Computed values

Calculations on Al on B's site next to a vacancy of N in h-BN (P63/mmc) (at the measured lattice, charge 0, spin 1/2, about C2 symmetry, nucleus: B with 2 N at 1.43 Å, with the most spin, mean of 2 alike) with HSE06 (remark: in a test radical the isotropic part was over 25% off the all-electron value) yield an isotropic ¹¹B hyperfine coupling a of 251 MHz and an axial ¹¹B hyperfine coupling b (A∥ = a + 2b) of 21.0 MHz.